r2SCAN+rVV10 predicts that a (001)-oriented Al₂BiAs surface (I4̄2d) (terminated by half a plane of Al, with BiAs beneath, from the bulk band edges) has an electron affinity of 4.02 eV.

r2SCAN+U gives a (010)-oriented ScMoO₄ surface (Pbcn) (terminated by 2 O, with Mo beneath, from the bulk band edges) an electron affinity of 4.23 eV.

HSE06 predicts that a (001)-oriented RbEr₂Cu₃S₅ surface (Cmcm) (terminated by half a plane of RbCuS, with S beneath, from the bulk band edges) (remark: 4f levels left out) has an electron affinity of 2.06 eV.

r2SCAN predicts that the (100) surface of Zn4B6O12Te (I-43m) (ending in half a plane of B over 2 Zn, from the bulk band edges) has an electron affinity of 2.67 eV.

HSE06 predicts that a (041)-oriented Sr₃Fe₂O₅ surface (Cmmm) (terminated by half a plane of O, with SrO beneath, from the bulk band edges) has an electron affinity of 1.86 eV.

HSE06 gives a (100)-oriented pyrochlore Bi₂Sn₂O₇ surface (Fd3̄m) (terminated by half a plane of Bi₂Sn₂, with O beneath, from the bulk band edges) an electron affinity of 2.14 eV.

HSE06 predicts that a (110)-oriented melilite-type Sr₂MnSi₂O₇ surface (terminated by half a plane of Mn, with 2 O beneath, from the bulk band edges) has an electron affinity of 0.95 eV.

HSE06 predicts that a (110)-oriented CaNiSi₂O₆ clinopyroxene surface (O-terminated, with Ni beneath, from the bulk band edges) has an electron affinity of 2.15 eV.

r2SCAN+rVV10 predicts that the (0001) surface of HgGa2Se2 (R-3m) (ending in Hg over Se, from the bulk band edges) has an electron affinity of 4.12 eV.

r2SCAN+rVV10 gives the (201) surface of BaTe3 (P-421m) (ending in half a plane of Ba over 3 Te, from the bulk band edges) an electron affinity of 3.58 eV.

HSE06 gives the (001) surface of BaSe3 (P-421m) (ending in 2 Se over Se, from the bulk band edges) an electron affinity of 4.49 eV.

r2SCAN+rVV10 predicts that the (100) surface of SrTeO3·H2O (P21/c) (ending in H over O, from the bulk band edges) has an electron affinity of 2.25 eV.